DFT results

When B in place of one Ru atom 3.0 Å below the Ru(10-10) surface is calculated with rev-vdW-DF2 (remark: this method missed its lab check on pure metals), the E<sub>form</sub>(B_Ru) with respect to BH<sub>3</sub>(g) − 3/2 H<sub>2</sub>(g) and solid Ru is 0.97 eV and the seg. energy (ref. like site at depth 4.6 Å, negative favors this site) is 0.04 eV.
When dissociative ionization of gas-phase AlHI<sub>2</sub> by electron impact to give AlHI⁺ + I + 2e⁻ is calculated with r2SCAN-D4//ωB97X-D3(BJ) (remark: not checked against measurements), the thermochemical reaction threshold ΔE(0 K) is 10.67 eV.